DFT results

Compound & System & Theory & Remark & b-axis large-signal dielectric constant κ for a ±1 MV/cm field swing & b-axis polarization induced by an electric field of 1 MV/cm [μC cm⁻²] & Energy stored per unit volume in a 1 MV/cm field parallel to b [J/cm³] \\
\hline
Ruddlesden-Popper Sr3Ti2O7 with 2 Sn for Ti in 2 formula units & lowest arrangement found, stress-free, space group P21/m, the ideal Ruddlesden-Popper cell's axes a ≤ b, single domain at 0 K and fixed strain & DFT-LDA & the same calculation in r2SCAN+rVV10 missed its lab check & 29.0 & 2.48 & 1.24 \\